| compound | symmetry | method | result |
|---|---|---|---|
| AlF3 | Cmcm | the RPA on two polymorphs | correction by the RPA to the energy above the start 0.0 meV per atom; energy above the start by the RPA 0.0 meV per atom; lowering by the RPA of the energy above the start 0.0 meV per atom |
| chalcopyrite silver gallium sulfide | I-42d | the RPA on two polymorphs | correction by the RPA to the energy above the start 0.0 meV per atom; energy above the start by the RPA 0.0 meV per atom |
| germanium nitride | P31c | the RPA on two polymorphs | correction by the RPA to the energy above the start 0.0 meV per atom; energy above the start by the RPA 0.0 meV per atom; lowering by the RPA of the energy above the start 0.0 meV per atom |
| cesium perchlorate | Pnma | the RPA on two polymorphs | correction by the RPA to the energy above the start 0.0 meV per atom; energy above the start by the RPA 0.0 meV per atom; lowering by the RPA of the energy above the start 0.0 meV per atom |
| beta-dicalcium silicate | P21/c | the RPA on two polymorphs | correction by the RPA to the energy above the start 0.0 meV per atom; energy above the start by the RPA 0.0 meV per atom; lowering by the RPA of the energy above the start 0.0 meV per atom |
| olivine magnesium orthosilicate | - | the RPA on two polymorphs | correction by the RPA to the energy above the start 0.0 meV per atom; energy above the start by the RPA 0.0 meV per atom |
| brizziite (sodium antimonate) | - | the RPA on two polymorphs | correction by the RPA to the energy above the start 0.0 meV per atom; energy above the start by the RPA 0.0 meV per atom |
| GeS2 | I-42d | the RPA on two polymorphs | correction by the RPA to the energy above the start 0.0 meV per atom; energy above the start by the RPA 0.0 meV per atom |